- trigonal Pb2S2SnTe (space group P3m1, trigonal), neutral Sn antisite on the Pb site (Sn_Pb) (site 2 of 4), 36-atom cell, chemical potentials of the pure elements: r2SCAN meta-GGA (remark: doubtful: the cells may differ in a second way, such as a distortion that only some of them made, so their differences needn't come from the stated change) defect formation enthalpy ΔH_f 0.38 eV
- monoclinic As2Ba4ClI (space group P2/m, monoclinic), neutral interstitial As (As_i), 32-atom cell, chemical potentials of the pure elements: DFT-LDA (remark: doubtful: it includes the strain energy of another functional's geometry) defect formation enthalpy ΔH_f 0.72 eV
- monoclinic AsCl2Hg2 (space group C2/m, monoclinic), neutral interstitial As (As_i), 40-atom cell, chemical potentials of the pure elements: r2SCAN+D3(BJ)-ATM defect formation enthalpy ΔH_f 1.84 eV
- triclinic Ag2Au10La (space group P-1, triclinic), neutral H in an interstitial position (H_i), 26-atom cell, chemical potentials of the pure elements: r2SCAN meta-GGA defect formation enthalpy ΔH_f 0.72 eV